Ga-doped wurtzite Al₀.₆₇Sc₀.₃₃N with Ga on 25% of cation sites (zero stress, single Al₂₀Sc₁₆Ga₁₂N₄₈ SQS, homogeneous polarization switching via the nonpolar h-BN-like phase) was studied in r2SCAN+rVV10, where its P_s along c (ΔP/2) equals 113.9 μC cm⁻², its anion switching displacement relative to the cations (mean) equals 1.110 angstrom and its effective anion charge averaged over the switching path equals -3.02 e.